First-principles data

rhombohedral hafnium(IV) nitride in R-3m, No. 166, (10-11) slab, d_slab = 14.6 Å
functional: PBEsol
ionization potential (IP): 5.47 eV

monoclinic LaNb₂O₆ in C2/m, No. 12, (110) slab, d_slab = 7.3 Å
functional: PBEsol
ionization potential (IP): 4.17 eV

trigonal MgHgBeS₃ in P3m1, No. 156, (11-20) slab, d_slab = 5.8 Å
functional: HSE06@PBE
ionization potential (IP): 6.51 eV

monoclinic Ga₂Al₃AsSb₄ in Cm, No. 8, (010) slab, d_slab = 4.3 Å
functional: r2SCAN
ionization potential (IP): 5.35 eV